orthorhombic ordered Cs<sub>2</sub>ZnSn<sub>0.5</sub>Si<sub>0.5</sub> (Amm2) | MS-B86bl | electron effective mass: 0.51 m₀
tetragonal ordered GaP<sub>0.4</sub>As<sub>0.2</sub>Sb<sub>0.4</sub> (I-4m2) | r²SCAN (remark: without LO-TO splitting) | top zone-centre optical mode: 348 cm-1
TiSe3 (P21/m) | HSE06+D3(BJ) | E<sub>form</sub>: -0.99 eV per atom
hexagonal PtZn<sub>2</sub>Si (P6<sub>3</sub>/mmc), in the unit cell of PtZn<sub>2</sub>Al | HSE06 | density of states within about 0.2 eV of the Fermi energy: 0.160 states/eV per atom
rhombohedral VTa<sub>2</sub>N<sub>3</sub> (R32) | PBEsol | bulk modulus B: 357 GPa
tetragonal AgTi<sub>4</sub> (I4/mmm), +1.5% shear deformation between [100] and [001] | PBEsol | density of states within about 0.2 eV of the Fermi energy: 1.263 states/eV per atom | energy difference ΔE with respect to the unstrained lattice: 0.793 meV per atom | shear component of the stress tensor: 1.037 GPa
rhombohedral ordered In<sub>0.5</sub>Al<sub>2.5</sub>N<sub>2</sub>As (R3) | PET-OMAD-S (machine-learned potential) | cell volume per atom: 15.9 Å³ per atom
hexagonal Ti<sub>2</sub>VMoN<sub>4</sub> (P-6m2) | optB88-vdW | density of states within about 0.2 eV of the Fermi energy: 0.601 states/eV per atom
rhombohedral LiAuH<sub>2</sub> (R-3m), uniaxially strained by -3% along [11-20] | LDA | lowest zone-center optical phonon frequency (negative if imaginary): 237.9 cm-1
Fe6Ga2C (P4/mmm) | MACE-MPA-0 (machine-learned potential) (remark: without LO-TO splitting) | top zone-centre optical mode: 579 cm-1
Co7Ga (Fm-3m) | PET-OMat-S (machine-learned potential) | E<sub>form</sub>: 0.00 eV per atom
tetragonal Hf<sub>5</sub>BN<sub>4</sub> (I4/m) | AM05 | computed band-gap energy: 0.00 eV
TiZrSn2Bi2 (P4mm) | r²SCAN | lowest zone-center optical phonon frequency (negative if imaginary): 63.11 cm-1
rhombohedral LaTlSeTe (R3m) | r²SCAN | ε<sub>∞</sub> (isotropic average): 7.586 | n<sub>∞</sub> (orientational average): 2.754
β-TiBr<sub>3</sub>, at a pressure of 3 GPa | optB86b-vdW (remark: doubtful: the average over energy may be far from the value at the Fermi level itself, and can even change the other way) | density of states within about 0.2 eV of the Fermi energy: 0.792 states/eV per atom
monoclinic ordered Sr<sub>0.5</sub>Ca<sub>0.5</sub>AuSb (Cm) | r²SCAN | density: 7.694 g/cc | mean NN distance: 2.933 Å | avg. distance from Sr to its 12 NNs: 3.484 Å | avg. distance from Ca to its 12 NNs: 3.470 Å
tetragonal CdBeSSe (P-4m2) | GW (G0W0@r²SCAN) | computed lowest direct bandgap: 3.013 eV
Sn3C3Si2 (P3m1) | MACE-MPA-0 (machine-learned potential) | stiffness matrix element C44: 32.54 GPa | Hill-averaged Poisson ratio: 0.374 | empirically estimated Vickers hardness: 4.378 GPa | longitudinal wave speed c<sub>L</sub> in a polycrystal: 5.162 km s⁻¹ | v<sub>t</sub> (polycrystal): 2.318 km s⁻¹ | Debye temperature derived from elastic moduli: 301.3 K
hexagonal Mo<sub>2</sub>SnC (P-6m2) | PBEsol (remark: doubtful: two programs disagree under PBEsol) | phonon-limited basal-plane resistivity at 300 K: 38.74 μΩ cm | phonon-induced electrical resistivity in the c direction at 300 K: 72.87 μΩ cm | λ<sub>ep</sub>: 1.253
tetragonal ordered GaP<sub>0.6</sub>As<sub>0.4</sub> (I-4m2) | SOGGA | cell volume per atom: 20.9 Å³ per atom
MgZn2Cl6 (C2/m) | TASK | electron effective mass: 1.15 m₀
orthorhombic ordered Cd<sub>0.25</sub>Mg<sub>0.75</sub>Se<sub>0.25</sub>Te<sub>0.75</sub> (Amm2) | r²SCAN+SOC | electron effective mass: 0.18 m₀
trigonal CdO (P3m1) | PET-MAD-S 1.6 (machine-learned potential) | lattice thermal conductivity at 300 K, averaged over x, y and z: 7.323 W/(m·K) | lattice thermal conductivity perpendicular to the c axis at 300 K: 7.901 W/(m·K) | phonon thermal conductivity along the c-axis at 300 K: 6.166 W/(m·K) | direction-averaged lattice contribution to the thermal conductivity at 300 K with every element isotopically pure: 7.542 W/(m·K)
hexagonal ordered Si<sub>0.5</sub>Ge<sub>0.5</sub> (P6<sub>3</sub>mc) | MACE-MPA-0 (machine-learned potential) | lowest zone-center optical phonon frequency (negative if imaginary): 38.90 cm-1